DFT results

compound, symmetry, method, calculated band gap [eV]
Cl8 Mg1 Tl6, Fm-3m, HSE, 3.35